crystal  space group  case  functional  result
monoclinic ordered ScTa0.5Nb0.5O4  P2  neutral Nb interstitial (Nb_i), pure-element reservoirs, 24-atom supercell  DFT-r2SCAN  energy of formation 3.81 eV
tetragonal Mg3Sc12Zr  P4/mmm  Hf substitutional on Sc (HfSc) (site 2 of 5), 1 in every 24 substituted  DFT-r2SCAN  average DOS within approximately ±0.4 eV of the Fermi level 1.445 states/eV per atom
tetragonal Ta4CoAl (101)  P4/mcc  slab thickness = 7.8 Å  DFT-PBEsol  E_vac − EF 4.39 eV
Sc2InF7  Cmmm  neutral F vacancy (site 1 of 3), 30-atom cell  HISS  calculated largest gap near EF 3.417 eV; calculated HOMO-LUMO gap 1.253 eV; total spin moment ms of the cell 1 μB; largest on-site spin moment 0.122 μB
triclinic Sr4Ni4Sb3AsN2  P1  -  MACE-MPA-0 (machine-learned potential)  ΔEf -0.61 eV atom⁻¹
trigonal Mg2Al2Se5  P-3m1  sheet, layer count 1  evGW0@PBEsol  calculated band gap 3.26 eV
monoclinic ZnInPS  Cm  -  DFT-r2SCAN  atomic volume 22.9 Å³/atom
tetragonal ordered Sr0.25Ca0.75Ag2Al2  I4mm  -  DFT-PBEsol  atomic volume 20.5 Å³/atom